orthorhombic DyCoTl (Pnma, no. 62) / PBE / volume per atom: 21 Å3/atom
rhombohedral InAlO3 (R3m, no. 160) / PBEsol / volume per atom: 11 Å3/atom
orthorhombic MnFeCo2Ni4 (Pmm2, no. 25) / MEAM (force field) / volume per atom: 11 Å3/atom
Ti2TaNi2Al11 (P4mm), +3% biaxial strain in the (100) plane / PBE / volume per atom: 16 Å3/atom